Computed values

Ga7AlAs8 [F-43m], Ir on Ga's site, an ordered alloy, on the 4a site with 4 As neighbours at a mean 2.46 Å by DD-RSH-CAM -> zero-phonon line energy E_ZPL for capture of a hole by the defect with charge -1 0.99 eV
cubic Al3 As4 In1 [P-43m], Rh-on-Al substitution (Rh_Al), an ordered alloy by DD-RSH-CAM -> zero-phonon line for electron capture in charge state +1 1.72 eV, Franck–Condon shift for electron capture at charge +1 0.14 eV, average phonon energy for electron capture in charge state +1 26 meV, lower bound on the Huang–Rhys factor S for electron capture in charge state +1 5.6, configuration-coordinate crossing-point barrier for electron capture by the +1 charge state 4.28 eV, PL band maximum ħω_max for radiative capture of a CBM electron in charge state +1 1.57 eV
galena (lead sulfide), Pt-on-Pb substitution (Pt_Pb) by r²SCAN+rVV10 with HSE06 band edges (remark: this method missed its lab check on levels) -> zero-phonon line for electron capture in charge state +2 0.55 eV, Franck–Condon shift for electron capture at charge +2 0.43 eV, average phonon energy for electron capture in charge state +2 15 meV, lower bound on the Huang–Rhys factor S for electron capture in charge state +2 28.6, configuration-coordinate crossing-point barrier for electron capture by the +2 charge state 0.01 eV
InAl3P4 [P-43m], Hf on Al's site, an ordered alloy by r²SCAN with HSE06 band edges + a polaron self-interaction correction (remark: this method missed its lab check on levels) -> zero-phonon line energy E_ZPL for capture of a hole by the defect with charge 0 1.84 eV, lattice relaxation energy for hole capture by the 0 charge state 0.13 eV, emission linewidth at room temperature for hole capture by the 0 charge state 0.19 eV
α-beryllium oxide, Ti at an interstitial site (Ti_i) by DD-RSH-CAM (remark: a lower state may be missing; the guest may have taken a host atom's site; this method missed its lab check on levels) -> zero-phonon line for electron capture in charge state +3 6.58 eV, Franck–Condon shift for electron capture at charge +3 1.52 eV, average phonon energy for electron capture in charge state +3 101 meV, lower bound on the Huang–Rhys factor S for electron capture in charge state +3 15.1, configuration-coordinate crossing-point barrier for electron capture by the +3 charge state 4.22 eV, PL band maximum ħω_max for radiative capture of a CBM electron in charge state +3 5.06 eV